formula & symmetry & theory & result \\
\hline
Cs2UF6 & Immm & r2SCAN+U shifted to the HSE06 gap & refractive index at 589 nm (along a) 1.52; refractive index at 589 nm (along b) 1.53; refractive index at 589 nm (along c) 1.54 \\
Sc$_2$Rb$_3$Cl$_9$ & #167 & r2SCAN+rVV10 shifted to the HSE06 gap & refractive index at 589 nm (across c) 1.78; refractive index at 589 nm (along c) 1.75 \\
Cs$_3$P$_7$ & #76 & r2SCAN+rVV10 shifted to the HSE06 gap & refractive index at 589 nm (across c) 2.44; refractive index at 589 nm (along c) 2.43 \\
monoclinic Cu$_2$SiS$_3$ & - & r2SCAN shifted to the HSE06 gap & refractive index at 589 nm (nearly perpendicular to the bc plane) 2.85; refractive index at 589 nm (along b) 2.89; refractive index at 589 nm (at 6° from c) 2.97 \\
Mg$_2$O$_2$F$_5$ & #65 & r2SCAN shifted to the HSE06 gap & refractive index at 589 nm (along a) 2.36; refractive index at 589 nm (along b) 2.44; refractive index at 589 nm (along c) 1.44 \\
tolbachite (CuCl$_2$) & - & r2SCAN+rVV10 shifted to the HSE06 gap & refractive index at 589 nm (at 30° from c) 1.77; refractive index at 589 nm (at 59° from a) 2.16; refractive index at 589 nm (along b) 2.59 \\
Cs3TaTe2S2 & Fmm2 & r2SCAN+rVV10 shifted to the HSE06 gap & refractive index at 589 nm (along a) 2.16; refractive index at 589 nm (along b) 2.38; refractive index at 589 nm (along c) 2.23 \\
SnHgTl$_2$Se$_4$ & #121 & r2SCAN+rVV10 shifted to the HSE06 gap & refractive index at 589 nm (across c) 3.80; refractive index at 589 nm (along c) 3.86 \\